At the ωB97M-V//ωB97X-D3(BJ) level, the gas-phase dissociation CuCl(vtms) → CuCl + SiMe3(vinyl) (vtms: vinyltrimethylsilane) (remark: not checked against measurements) shows a bond dissociation energy (BDE) at 0 K of 1.74 eV.
At the B2GP-PLYP-D3(BJ)//ωB97X-D3(BJ) level, loss of the allyl radical from gaseous Al(C3H5) (remark: not checked against measurements) shows a bond dissociation energy (BDE) at 0 K of 2.63 eV.
At the B2GP-PLYP-D3(BJ)//ωB97X-D3(BJ) level, the gas-phase dissociation SiF3(NH3) → SiF2(NH3) + F (remark: not checked against measurements) shows a bond dissociation energy (BDE) at 0 K of 4.28 eV.
According to r2SCAN-D4//ωB97X-D3(BJ), the gas-phase dissociation SeHEt → SeEt + H (remark: not checked against measurements) has a bond dissociation energy (BDE) at 0 K of 3.16 eV.